harmonic transition-state theory on r²SCAN+rVV10//rev-vdW-DF2 gives the loss of one H atom from adsorbed CH₃CH(CH₃)OH to the Mo(110) surface, leaving CH₃C(CH₃)OH* and H*, at an oxygen precoverage of 10.7 atoms per nm² (slab cell with a surface area of 1.12 nm²) (remark: the same calculation in rev-vdW-DF2 missed its lab check on clean surfaces' barriers; the layer has a lower arrangement that the search missed; any barrier to entering the layer is left out; may be too fast, as any rise to the separated fragments isn't counted) a base-10 logarithm of the reaction probability per incident gas molecule at 300 °C, if not blocked by the layer of -3.6.
rev-vdW-DF2 gives F ingress at the Sc-terminated (010) face of ScSi (axes c < a < b, the most weakly bound atom of an adsorbed layer of 5.2 F atoms/nm² (3 per cell), with the others left on the surface, from its most stable site up to 2.15 Å deep to that 2.15 to 4.3 Å deep) (remark: not checked against measurements; not the effective barrier, as the route passes a lower minimum that would trap the atom) a transition-state energy relative to the initial state, excluding zero-point energy of 0.21 eV.
PBEsol on HSE06 geometries predicts that the F-S pair (Fᵢ–S_Si) in diamond cubic silicon (Fd3̄m, no. 227) (charge 0, spin 1/2, about Cs symmetry, nucleus: Si with 4 Si at 2.36 to 2.37 Å, 5.88 Å from the atom with the most spin, mean of 2 alike) (remark: probably depends on the cell's size; sensitive to the k-mesh) has a net spin within the atom's Voronoi cell of 0.006 electrons.
DFT-r2SCAN predicts that Ir diffusing by the vacancy mechanism in hexagonal tantalum nitride (P6̄m2, no. 187) (substitutional on the N site, paired with V_N) (remark: not checked against measurements) has a solute–vacancy binding energy (positive = attractive) of 1.41 eV.
LAK on r²SCAN geometries gives an O atom (bonded to 1 In and 3 Zn; 3.08 Å from the defect) at an O vacancy (charge 0; the missing O was bonded to 1 In and 3 Zn; nearest metals Zn at 1.5 Å, Zn at 1.5 Å, In at 2.1 Å, Zn at 2.5 Å and Zn at 3.0 Å) in amorphous In-Zn oxide (In:Zn = 1:3) (remark: such values missed their lab check; a learned potential made the glass; it may ionize in a larger cell) a ¹⁷O QCC (C_Q) of 4.00 MHz.
PBEsol ΔSCF on r²SCAN+rVV10 geometries gives an F atom (in CF; bonded to C) of reacted CF3 (split into CF (on W) and 2 × F (on W)) on bare (110)-oriented tungsten surface (coverage = 0.88/nm2) (remark: its lab check passed, but had no case like this; other products may be lower) an E_B(F 1s) (E_F = 0, calibrated to one experimental line) of 685.18 eV.
TASK on r²SCAN geometries gives heavily doped InSb (F-43m) with 6.25% substitution of Sb by Te ([Te] = 9.0×10²⁰ cm⁻³) (periodic impurity array (q = 0), undoped r2SCAN+rVV10 latt. params., w/o SOC) (remark: the same calculation in HSE06 missed its lab check) a theoretical change in E_g with doping (host-like valence edge to host-like conduction edge) of -0.005 eV.
DFT-r2SCAN predicts that O_i in a-In-Zn-O (In:Zn = 2:1) (site hosting a peroxide (O₂²⁻) unit at defect charge 0, one O lying 2.11 and 2.23 Å from two In atoms, the other 1.97 Å from Zn and 2.20 Å from In) (remark: a learned potential made the glass; not checked against measurements, and a related check on crystals missed; one site in one model; includes a lasting rearrangement of the glass) has an E(0/−2) - E_VBM of 0.30 eV.